Zn2Au2Pd [R-3m], -1.5% biaxial strain in (0001), no Poisson relaxation
functional: PBEsol
electronic density of states near the Fermi level (within about 0.2 eV): 0.204 states/eV per atom
energy relative to the unstrained structure: 8.605 meV atom⁻¹
mean in-plane stress (negative in compression): -6.369 GPa

InNi3Ag2 [R-3m], fixed Mg2Ni3In cell
functional: HSE06
electronic density of states near the Fermi level (within about 0.2 eV): 0.432 states/eV per atom

CaLaIrCu [Amm2]
functional: r2SCAN
electronic density of states near the Fermi level (within about 0.2 eV): 0.533 states/eV per atom
mean Fermi velocity ⟨vF⟩: 4.190 10⁵ m/s
ħω_p (directional average): 3.679 eV
mean ρ0 × λ over crystal directions: 18.29 10⁻¹⁶ Ω m²

B2 TlMg
functional: r2SCAN
electronic density of states near the Fermi level (within about 0.2 eV): 0.346 states/eV per atom
mean Fermi velocity ⟨vF⟩: 14.56 10⁵ m/s

Ni2TaZr3 [Fmm2]
functional: HSEsol
electronic density of states near the Fermi level (within about 0.2 eV): 0.579 states/eV per atom

AlZn2Sc [P4/mmm], fixed ScZn2Ga cell
functional: HSE06
electronic density of states near the Fermi level (within about 0.2 eV): 0.504 states/eV per atom
mean Fermi velocity ⟨vF⟩: 6.484 10⁵ m/s

Sc4As3Se [Cmmm]
functional: HSE06
electronic density of states near the Fermi level (within about 0.2 eV): 0.212 states/eV per atom

Sn6PbSi3 [R3m]
functional: HSE12
electronic density of states near the Fermi level (within about 0.2 eV): 0.066 states/eV per atom

Ag2RhMg3 [P4/mmm]
functional: PBEsol
electronic density of states near the Fermi level (within about 0.2 eV): 0.295 states/eV per atom
polycrystalline shear modulus in the Voigt-Reuss-Hill approximation: 42.18 GPa
modulus of elasticity (Hill average): 108.6 GPa
elastic stiffness coefficient c11: 133.2 GPa
elastic stiffness coefficient c12: 61.37 GPa
elastic stiffness coefficient c13: 70.99 GPa

RuAu3 [P-6m2]
functional: PBEsol
electronic density of states near the Fermi level (within about 0.2 eV): 0.809 states/eV per atom
mean Fermi velocity ⟨vF⟩: 4.392 10⁵ m/s
spin polarisation near the Fermi level: 14.97 %
maximum spin magnetic moment on a single atom: 0.964 Bohr magnetons

SrAlZn2Si2 [P-3m1], on the lattice of SrMgZn2Si2
functional: HSE06
electronic density of states near the Fermi level (within about 0.2 eV): 0.217 states/eV per atom

GaIn2As2Sb [P3m1]
functional: HSE06
electronic density of states near the Fermi level (within about 0.2 eV): 0.036 states/eV per atom

Ta4C2SiGe [P-6m2]
functional: LDA
electronic density of states near the Fermi level (within about 0.2 eV): 0.316 states/eV per atom

InNb3 [Cmmm]
functional: PBEsol
electronic density of states near the Fermi level (within about 0.2 eV): 0.959 states/eV per atom
ħω_p (directional average): 5.842 eV
mean ρ0 × λ over crystal directions: 7.854 10⁻¹⁶ Ω m²
ΔE (vs. P4/mmm phase): 67.36 meV atom⁻¹

Al3PdSr3Ge2 [P-62m], fixed Ca3PdAl3Ge2 cell
functional: LDA
remark: doubtful
electronic density of states near the Fermi level (within about 0.2 eV): 0.385 states/eV per atom

AgAlIn2 [Amm2]
functional: HSEsol
remark: doubtful: the k-mesh, or the interpolation on it, may be too coarse
electronic density of states near the Fermi level (within about 0.2 eV): 0.343 states/eV per atom
mean Fermi velocity ⟨vF⟩: 11.57 10⁵ m/s

Sc2In2S [R-3m], -1.5% uniaxial strain along [11-20], other dimensions held
functional: HSE06
electronic density of states near the Fermi level (within about 0.2 eV): 0.486 states/eV per atom
energy relative to the unstrained structure: 1.867 meV atom⁻¹
uniaxial normal stress (compression negative): -1.764 GPa

Bi2Pt2Pd [R-3m]
functional: PBEsol
electronic density of states near the Fermi level (within about 0.2 eV): 0.424 states/eV per atom

MnCr2 [Cmcm], +1.6% equibiaxial strain in (010)
functional: HSE06
electronic density of states near the Fermi level (within about 0.2 eV): 0.691 states/eV per atom
energy relative to the unstrained structure: 9.252 meV atom⁻¹
mean in-plane stress (negative in compression): 8.400 GPa

ordered Sn0.4Si0.1Ge0.5 [Imm2], -1% equibiaxial strain in (010)
functional: LDA
electronic density of states near the Fermi level (within about 0.2 eV): 0.054 states/eV per atom
energy relative to the unstrained structure: 2.007 meV atom⁻¹
mean in-plane stress (negative in compression): -1.241 GPa

SrTiNiAs2 [I-4m2]
functional: optB86b-vdW
electronic density of states near the Fermi level (within about 0.2 eV): 0.241 states/eV per atom

Ni2PdMoGe2 [P4mm], -1% uniaxial deformation along [001]
functional: HSE06
electronic density of states near the Fermi level (within about 0.2 eV): 0.490 states/eV per atom
energy relative to the unstrained structure: 0.816 meV atom⁻¹
uniaxial normal stress (compression negative): -1.958 GPa

Hf2NbSiC4 [P3m1], fixed NbTi2SiC4 cell
functional: optB88-vdW
electronic density of states near the Fermi level (within about 0.2 eV): 0.360 states/eV per atom

LaNi2Ga [R-3m], on the lattice of LaNi2Si
functional: HISS
remark: doubtful: the average over energy may be far from the value at the Fermi level itself, and can even change the other way
electronic density of states near the Fermi level (within about 0.2 eV): 0.590 states/eV per atom

Ti3C2N [I4/mmm]
functional: MS-PBEl
electronic density of states near the Fermi level (within about 0.2 eV): 0.247 states/eV per atom

RhAlMo2 [Cmmm]
functional: SCAN
remark: doubtful
electronic density of states near the Fermi level (within about 0.2 eV): 0.630 states/eV per atom
mean Fermi velocity ⟨vF⟩: 4.803 10⁵ m/s

YLiAu4 [R3m], on the lattice of YPdAu4
functional: PBEsol
electronic density of states near the Fermi level (within about 0.2 eV): 0.402 states/eV per atom
ħω_p (directional average): 2.812 eV
ωp (basal plane): 3.091 eV
bare c-axis plasma frequency ωp,c: 2.150 eV
mean ρ0 × λ over crystal directions: 26.90 10⁻¹⁶ Ω m²
resistivity–mean free path product in the basal plane: 21.86 10⁻¹⁶ Ω m²

ordered Hf0.5Zr0.5S1.5Te0.5 [P3m1], +1.5% biaxial strain in (0001), no Poisson relaxation
functional: OFR2
electronic density of states near the Fermi level (within about 0.2 eV): 0.193 states/eV per atom

Ru3Ta5 [Cmmm]
functional: optB88-vdW
electronic density of states near the Fermi level (within about 0.2 eV): 0.664 states/eV per atom

WTa3 [P4/mmm]
functional: LDA (VWN)
electronic density of states near the Fermi level (within about 0.2 eV): 1.088 states/eV per atom
mean Fermi velocity ⟨vF⟩: 5.699 10⁵ m/s

Zn3CuSc3Si2 [P-62m]
functional: r2SCAN
electronic density of states near the Fermi level (within about 0.2 eV): 0.254 states/eV per atom

LaAg2GeSi [I4mm], +2.4% biaxial strain in the (001) plane
functional: r²SCAN-L
electronic density of states near the Fermi level (within about 0.2 eV): 0.288 states/eV per atom
energy relative to the unstrained structure: 8.816 meV atom⁻¹
mean in-plane stress (negative in compression): 2.884 GPa